Computed values

## Co3Si2Ge2 in Cm
SevenNet-0 (machine-learned potential) results
remark: doubtful: the cell and its end members may not have kept one structure
formation energy referenced to the C2/m phases of Co3Ge4 and Co3Si4: 2.999 meV atom⁻¹